Crystal	Symmetry	Theory	Remark	mh* (harmonic average over directions) [mₑ]
InAl2B3SbAs5	Cm, monoclinic	PBEsol	doubtful: the gap is so narrow that the bands may be inverted	0.188
MgCdZn2S4	P3m1	revPBE	-	0.551
In2GaScO6	R3, rhombohedral	PBEsol	doubtful	1.862
BaSrTi2O6 (BST50)	Fm-3m, cubic	r2SCAN	doubtful	1.138